r2SCAN gives N_i in bcc Mo at the asymmetric Σ75 GB (3 -4 0)/(2 -11 10), 52.2° (rank 18 among 147 sites, lowest MLIP energy first, solute density 0.67 nm⁻²) a shortest N-Mo contact of 2.02 Å, a Bader-analysis charge state of the nitrogen solute (negative = electrons gained) of -1.49 e and a Voronoi volume of the nitrogen solute atom of 10.8 Å^3.